Calculated properties

[DFT (r2SCAN)] NaSiB3 (Pnma): computed band gap = 0.50 eV
[hybrid DFT (HSE06)] lithium vanadium disulfide (LiVS2) (C2/m): computed band gap = 1.78 eV
[DD-RSH-CAM with spin-orbit coupling] Hg2Mo2As3PSe4 (Pm): computed band gap = 0.99 eV
[DFT (r2SCAN)] PtCu6 (R-3m): computed band gap = 0.00 eV
[HSEsol] Be6Al4Si8C11N4 (P3m1): computed band gap = 2.10 eV
[hybrid DFT (HSE06)] HfTi2O6 (Pbcn): computed band gap = 4.50 eV
[hybrid DFT (HSE06)] Cd3Sb2O8 (C2/c): computed band gap = 2.23 eV
[hybrid DFT (HSE06)] NaZn2InTe4 (I-42m): computed band gap = 1.84 eV